DFT results

With HSE06 on r²SCAN geometries, we obtain for an In atom (neighbours O at 2.12, 2.13, 2.20, 2.22, 2.24 and 2.40 Å; nearest metal Zn at 3.06 Å; 4.86 Å from the defect) at an O vacancy (charge +1; the missing O was bonded to 2 In and 1 Zn; nearest metals In at 2.0 Å, In at 2.0 Å, Zn at 2.2 Å, Zn at 3.1 Å and Ga at 3.1 Å) in reduced-density amorphous InGaZnO4 (ρ = 5.24 g cm⁻³) (remark: not checked against measurements; a learned potential made the glass; this method's Ga and In couplings were 30 to 70% too small in two measured radicals; the isotropic part lacks core polarization; this form is never the stable one in HSE06) an isotropic part of the ¹¹⁵In hyperfine tensor of 95.0 MHz, a smallest-magnitude principal value of the ¹¹⁵In hyperfine tensor of 93.0 MHz, an A_mid(¹¹⁵In) (hyperfine principal value of intermediate magnitude) of 93.0 MHz and a ¹¹⁵In hyperfine interaction along the principal axis of strongest coupling of 98.0 MHz.

Calculations on an In atom (neighbours O at 2.10, 2.13, 2.17, 2.20 and 2.22 Å; nearest metal Zn at 2.99 Å; 2.16 Å from the defect) at an O vacancy holding one H (charge 0; as H on metal; the missing O was bonded to 1 In and 3 Zn; nearest metals Zn at 1.9 Å, Zn at 2.0 Å, In at 2.2 Å, Zn at 2.2 Å and Zn at 3.1 Å) in amorphous phase of In-Ga-Zn-O with 5:1:6 cation stoichiometry with r²SCAN (remark: not checked against measurements; a learned potential made the glass; it may ionize in a larger cell; this method's Ga and In couplings were 30 to 70% too small in two measured radicals; the isotropic part lacks core polarization; this form is never the stable one in HSE06) yield an isotropic part of the ¹¹⁵In hyperfine tensor of 161 MHz, a smallest-magnitude principal value of the ¹¹⁵In hyperfine tensor of 155 MHz, an A_mid(¹¹⁵In) (hyperfine principal value of intermediate magnitude) of 157 MHz and a ¹¹⁵In hyperfine interaction along the principal axis of strongest coupling of 171 MHz.